{"formula": "a single Rh adatom at a B step (with a triangular microfacet) of Au(111)", "xc": "RPBE", "remark": "the same calculation in r2SCAN+rVV10 missed its lab check on barriers; the adatom is metastable, as it's lower once it enters or rearranges the surface; functionals disagree on its spin", "terrace migration energy for hopping, upper terrace [eV]": 0.159}